Calculated properties

formula  symmetry  method  remark  result
tetragonal Zn₅Pd₄Rh  P4/mmm  r2SCAN  -  shear modulus 37.9 GPa; Young's modulus 106 GPa; Poisson ratio 0.39; density 10.3 g/cm³; hydrostatic bulk modulus 168 GPa; universal anisotropy index 22
triclinic C₁₇H₁₅NNiO₅S  P1̄  r²SCAN+rVV10  -  mean Bader charge (N) -1.32 e; mean Bader charge (H) 0.07 e; mean Bader charge (Ni) 1.28 e; mean Bader charge (C) 0.29 e; mean Bader charge (O) -1.22 e; mean Bader charge (S) 0.19 e
triclinic C₁₆H₈Cl₂N₆NiO₄  P1̄  r²SCAN+rVV10  -  other spins edge below the valence band top 0.08 eV; other spins edge above the conduction band bottom 0.00 eV
LiY2TaO6  R3  r2SCAN  -  mean Bader charge (Li) 0.91 e; mean Bader charge (Y) 2.25 e; mean Bader charge (Ta) 2.95 e; mean Bader charge (O) -1.39 e
tetragonal Al₃AgPd₂  P4/mmm  r2SCAN  -  plasma frequency 7.26 eV; rms Fermi velocity 11.2 ×10⁵ m/s; resistivity times mean free path 10.8 ×10⁻¹⁶ Ω m²; lowest plasma frequency 6.79 eV; highest plasma frequency 7.48 eV; resistivity times mean free path along best axis 10.2 ×10⁻¹⁶ Ω m²
monoclinic Zn₅Pd₂Ba₅  C2/m  r2SCAN  -  nearest neighbours (Pd–Zn) 2.55 Å; nearest neighbours (Ba–Zn) 3.34 Å; nearest neighbours (Zn–Zn) 3.38 Å
rhombohedral TaEuBa₂O₆  R3̄  r2SCAN  -  nearest neighbours (Ta–O) 2.00 Å; nearest neighbours (Eu–O) 2.30 Å; nearest neighbours (Ba–O) 2.77 Å
orthorhombic TiNiTe₂  Pmna  r²SCAN+rVV10  -  mean Bader charge (Ni) -0.32 e; mean Bader charge (Ti) 1.42 e; mean Bader charge (Te) -0.55 e
tetragonal ordered Sr₀.₅Ca₀.₅RuGe  P4mm  r2SCAN  metallic, and in good metals electrons carry most of the heat  bulk over shear modulus 1.53; longitudinal sound speed 4.26 km/s; transverse sound speed 2.51 km/s; mean sound speed 2.78 km/s; Debye temperature 296 K; minimum lattice thermal conductivity 0.66 W/(m K)
cubic InScFr₂F₆  Fm3̄m  r2SCAN  -  electron density of states mass 2.6 m_e; effective density of conduction states at 300 K 1.1e+20 per cm³; distance to the next conduction band 0.39 eV; hole mass 1.8 m_e; hole density of states mass 4.0 m_e; effective density of valence states at 300 K 2e+20 per cm³
cubic Co₂TaMg  Fm3̄m  r²SCAN with spin–orbit coupling  -  magnetic anisotropy constant -2.19 MJ/m³; magnetic anisotropy energy -0.38 meV per magnetic atom
triclinic InCu₂KCl₈  P1̄  HSE06  -  sizes of the largest moments within atomic spheres (Cu) 0.66 μB; sizes of the largest moments within atomic spheres (Cl) 0.15 μB
tetragonal Au₂RhZr  I4̄m2  r2SCAN  -  width of hyperbolic range 0.04 eV; mean interband ε2 from 800 to 2500 nm 9.8
Sr2Ag3InSb4  P-4m2  r²SCAN+rVV10  -  states at the Fermi level 0.20 per eV per atom
monoclinic SnPt₃Pd₄  C2/m  r2SCAN  -  elastic constant (C44) 67.1 GPa; elastic constant (C55) 47.3 GPa; elastic constant (C66) 73.9 GPa; elastic constant (C15) -21.8 GPa; elastic constant (C25) -3.5 GPa; elastic constant (C35) 22.2 GPa
cubic Ir₄LaCa  F4̄3m  r2SCAN  -  electrons per atom (filled shells, La 5d) 2.4; band centre from the Fermi level (filled shells, La 5d) -2.91 eV; electrons per atom (filled shells, La 4f) 0.3; band centre from the Fermi level (filled shells, La 4f) -1.87 eV; electrons per atom (filled shells, Ir 5d) 8.0; band centre from the Fermi level (filled shells, Ir 5d) -2.65 eV